According to r2SCAN+rVV10, Ru(EtCp)2 adsorbed on bare β-Si3N4(0001) (associative (non-dissociative) adsorption at 0.67 nm⁻²) (remark: partly dissociated, with a bond stretched by over 18%; the surface is metastable, as it has a lower form) has a largest-magnitude change in C-H bond length on adsorption (signed) of 0.020 Å.